With SCAN, we obtain for NbK3O2S2 (Fmm2) a reciprocal of the direction-averaged inverse hole effective mass of 2.151 mₑ.

Calculations on Mg2Hg2SeS3 (Pm) with r²SCAN (remark: doubtful) yield a reciprocal of the direction-averaged inverse hole effective mass of 0.679 mₑ.

With GGA-PBEsol, we obtain for Zn3Sr2BaO6 (C2) a reciprocal of the direction-averaged inverse hole effective mass of 1.856 mₑ, an arithmetic mean of the Voigt and Reuss shear moduli of 32.32 GPa, a modulus of elasticity (Hill average) of 87.27 GPa, a highest Gamma-point phonon wavenumber of the calculated cell of 620.4 cm^-1, a mixing enthalpy with respect to P3121 BaZnO2 and P3121 SrZnO2 of 0.607 meV per atom and an isotropic Poisson ratio (VRH) of 0.350.

Calculations on ScSeCl (Pmmn) with rVV10 (remark: doubtful) yield a reciprocal of the direction-averaged inverse hole effective mass of 0.543 mₑ.

Calculations on Ni2La2O5 (P42/m) with r²SCAN+rVV10 (remark: doubtful) yield a reciprocal of the direction-averaged inverse hole effective mass of 7.481 mₑ.

Calculations on InSc3Si4O14 (R-3m) with r²SCAN (remark: doubtful) yield a reciprocal of the direction-averaged inverse hole effective mass of 1.300 mₑ.

With vdW-DF-C09, we obtain for a two-dimensional structure of Bi2PoSe2 (R3m) (thickness 1 layer) a reciprocal of the direction-averaged inverse hole effective mass of 0.484 mₑ.

With r²SCAN, we obtain for CaTi2WO8 (C2/m) a reciprocal of the direction-averaged inverse hole effective mass of 2.095 mₑ.

Calculations on ordered In0.25Al0.75P0.5Sb0.5 (P3m1) with GGA-PBEsol (remark: doubtful: the gap is so narrow that the bands may be inverted) yield a reciprocal of the direction-averaged inverse hole effective mass of 0.233 mₑ.

With GGA-PBEsol, we obtain for ordered CaZn0.5Cd0.5As (P2/m) a reciprocal of the direction-averaged inverse hole effective mass of 0.547 mₑ.

With r²SCAN+D3(BJ)-ATM, we obtain for ordered YCd0.5Mg0.5AsO (P-4m2) a reciprocal of the direction-averaged inverse hole effective mass of 0.424 mₑ.

With r²SCAN+D4, we obtain for GaCl (C2/m) a reciprocal of the direction-averaged inverse hole effective mass of 0.161 mₑ.

Calculations on a sheet of HgTeCl (P-1) (3 layers) with r²SCAN+D3(BJ)+SOC yield a reciprocal of the direction-averaged inverse hole effective mass of 0.281 mₑ.

With GGA-PBEsol, we obtain for Os4Sb4TeS3 (P1) a reciprocal of the direction-averaged inverse hole effective mass of 0.896 mₑ and a mixing enthalpy with respect to P21/c OsSbTe and P21/c OsSbS of 49.76 meV per atom.

With DFT-LDA, we obtain for a two-dimensional structure of TlBeSbCl6 (P3) (thickness 1 layer) a reciprocal of the direction-averaged inverse hole effective mass of 2.425 mₑ.

Calculations on LuCsTe2 (P63/mmc) with r²SCAN yield a reciprocal of the direction-averaged inverse hole effective mass of 0.412 mₑ.